Compound, Case, Method, Remark, Result
O vacancy in the vicinity of the a-SiO2/a-Al2O3 interface, "2.6 Å into the amorphous Al2O3 from interface 1, total charge 0, reaction: the O vacancy + H2 → 2 H on its cations", r2SCAN+rVV10, one path at one site in one model; not checked against measurements, forward barrier 0.20 eV; reverse barrier 2.33 eV; reaction energy (final less initial state) -2.14 eV
Ge DB (Si3≡Ge•) near the relaxed-Si0.75Ge0.25(001)/SiO2 interface, "0.5 Å into the Si0.75Ge0.25 from interface 2, total charge 0, reaction: Ge• + HCl → Ge-Cl + H", LC-ωPBE, "one path at one site in one model; the released atom ends up bonded, not free; not checked against measurements", forward barrier 1.19 eV; reverse barrier 0.95 eV; reaction energy (final less initial state) 0.25 eV
"regular Al–O bond, near-interface, Al2O3 on GaN(0001)", "1.1 Å into the amorphous Al2O3 from interface 2, the N face, (000-1), of GaN against Al2O3, total charge 0, reaction: among the atoms of Al-O + HF, a step that breaks Al-O and O-H and forms Al-O and O-H", r2SCAN+rVV10, "one path at one site in one model; a more direct path may be much lower; more than one step, with one saddle converged; not checked against measurements", forward barrier 2.36 eV; reverse barrier 1.97 eV
regular O atom near the interface of SiO2 on 4H-SiC(1-100), "1.1 Å into the amorphous SiO2 from interface 1, total charge +1, reaction: H in a bond of the channel → H on the interface's O", HISS, one path at one site in one model; not checked against measurements, forward barrier 1.36 eV; reverse barrier 2.19 eV; reaction energy (final less initial state) -0.84 eV
an O vacancy near the interface of SiO2 on Si0.5Ge0.5(001) strained to Si, "0.1 Å into the amorphous SiO2 from interface 1, total charge +1, reaction: among the atoms of Si-H-Si, a step that breaks Si-H and forms Si-Si and O-H", r2SCAN, "one path at one site in one model; a more direct path may be much lower; more than one step, with one saddle converged; not checked against measurements", forward barrier 1.88 eV; reverse barrier 1.02 eV
ordinary Si-O bond near the o-phase Hf0.5Zr0.5O2(100)/a-SiO2 interface, "0.1 Å into the amorphous SiO2 from interface 2, total charge 0, reaction: among the atoms of Si-O + H2, a step that breaks Si-O and H-H and forms Zr-O, Si-H and O-H", r2SCAN, one path at one site in one model; a more direct path may be much lower; not checked against measurements, forward barrier 2.64 eV; reverse barrier 0.76 eV
Si dangling bond with three Si back-bonds in the near-interface region of Si(001) covered by HfSiO4, "0.5 Å into the Si from interface 2, the lower (001) face of Si against HfSiO4, total charge 0, reaction: Si• + HCl → Si-Cl + H", RPBE, "one path at one site in one model; a route with other bond changes is lower; the released atom ends up bonded, not free; not checked against measurements", forward barrier 0.42 eV; reverse barrier 1.58 eV
germanium dangling bond with two O back-bonds and one Ge back-bond near the GeO2/Ge(001) interface (model no. 2), "1.1 Å into the amorphous GeO2 from interface 1, total charge 0, reaction: Ge-H + HF → Ge-F + H2", r2SCAN+rVV10, one path at one site in one model; not checked against measurements, forward barrier 1.57 eV; reverse barrier 1.25 eV; reaction energy (final less initial state) 0.32 eV